First-principles data

1. gas-phase dissociation SiCl(OEt) → Si(OEt) + Cl: r2SCAN-D4//ωB97X-D3(BJ) (remark: not checked against measurements) bond dissociation energy at 0 K 4.62 eV
2. single gas-phase pair of neutral B and Ba atoms, lowest electronic state obtained, classical binary collision, repulsive part of the potential only, energy in the centre-of-mass frame: scalar-relativistic LDA (remark: not checked against measurements) momentum-transfer cross section (at 100 eV) 2.96 Å², momentum-transfer cross section (at 300 eV) 1.60 Å², momentum-transfer cross section (at 1000 eV) 0.730 Å², momentum-transfer cross section (at 3000 eV) 0.308 Å²